DFT results

With a collision-limit estimate on CCSD(T)//PBE0-D3(BJ), we obtain for the gas-phase reaction [ZrCl4]2 → 2 ZrCl4 (remark: not checked against measurements) an upper-bound log10 k(p→∞) at 200 °C, with k in s⁻¹ of 12.7.
With a collision-limit estimate on ωB97M-V//PBE0-D3(BJ), we obtain for the gas-phase reaction InMe2(dmp) → InMe2 + dmp (dmp: 3-dimethylaminopropyl) (remark: not checked against measurements) an upper-bound log10 k(p→∞) at 200 °C, with k in s⁻¹ of -14.4, an upper-bound log10 k(p→∞) at 300 °C, with k in s⁻¹ of -8.2 and an upper-bound log10 k(p→∞) at 400 °C, with k in s⁻¹ of -3.9.
Calculations on the gas-phase reaction SiMe3(StBu) → SiMe3 + StBu with a collision-limit estimate on PBE0-D3(BJ) (remark: not checked against measurements) yield an upper-bound log10 k(p→∞) at 200 °C, with k in s⁻¹ of -20.5, an upper-bound log10 k(p→∞) at 300 °C, with k in s⁻¹ of -13.5 and an upper-bound log10 k(p→∞) at 400 °C, with k in s⁻¹ of -8.6.
With a collision-limit estimate on ωB97M-V//PBE0-D3(BJ), we obtain for the gas-phase reaction Zn(C5Me5)2 → Zn(C5Me5) + C5Me5 (remark: not checked against measurements) an upper-bound log10 k(p→∞) at 200 °C, with k in s⁻¹ of -5.3, an upper-bound log10 k(p→∞) at 300 °C, with k in s⁻¹ of -0.8 and an upper-bound log10 k(p→∞) at 400 °C, with k in s⁻¹ of 2.4.